[DFT-r2SCAN] ordered Ta₀.₇₅Nb₀.₂₅C (space group C2/m): E_f = -0.72 eV atom⁻¹
[PET-OMAD-S (machine-learned potential)] TaSi2 (space group I4/mmm): E_f = -0.49 eV atom⁻¹; vs observed: TaSi2 (P6222): formation enthalpy = -116.8 kJ/mol, or -0.4035 eV/atom
[DFT-PBE] ordered Ga₂.₅Al₀.₅N₂P (space group Cm): E_f = -0.37 eV atom⁻¹
[PBE+D3(BJ)] ordered AlAs₀.₂₅P₀.₇₅ (space group P4̄3m): E_f = -0.53 eV atom⁻¹